First-principles data

At the r²SCAN level, the (001) surface of AgCd2AlS4 (space group I-42m) shows a surface energy of 0.58 J/m2.

According to r²SCAN, the (2 1 1) surface plane of La3AlC (space group Imma) has a surface energy of 0.84 J/m2.

At the r²SCAN level, Nb2O5 (space group P4/n) shows a density of 4.46 g/cm³ and a cohesive energy of 6.71 eV/atom. Experimentally, Nb2O5 (monoclinic) has a density of 4.6 g/cm³. Experimentally, Nb2O5 (phase not stated) has a cohesive energy of 6.79 eV per atom.

At the r²SCAN level, Hf2ON2 (space group Ibca) shows a magnetic moment of 0.00 μB/atom.

At the HSE level, ordered Ba4Ga2Hf0.5Ti0.5TeO12 (space group C2/m) shows a computed band gap of 2.77 eV.

At the HSE level, Mn11ScGe11O33(BO3) (space group P1) shows a computed band gap of 2.81 eV.

According to r²SCAN, BaSrSiO4 (space group Pnma) has a volume of 14.8 Å³/atom.

At the r²SCAN level, Mg2Pd4InSn (space group R-3m) shows a computed band gap of 0.00 eV.

At the r²SCAN level, RbScO2 (space group P63/mmc) shows a bulk modulus of 106 GPa.

According to r²SCAN, Al2TeO6 (space group P-31m) has a volume of 9.3 Å³/atom.

According to r²SCAN, CaLa2Mg3Ag3As6 (space group P31m) has a formation energy of -0.95 eV/atom.

At the r²SCAN level, Mg2ZnS3 (space group Cmc2_1) shows a magnetic moment of 0.00 μB/atom.